Calculated properties

formula  symmetry  theory  remark  highest zone-center phonon [cm-1]
Hf3GeO8  C2/m, #12  DFT (PBEsol)  without LO-TO splitting  792
MnCo  Pm-3m, #221  MEAM (force field)  without LO-TO splitting  227
PbHg3S2Te2  Amm2, #38  DFT (LDA)  without LO-TO splitting  286
Cs2LiBiCl6  Fm-3m, #225  WC  without LO-TO splitting  273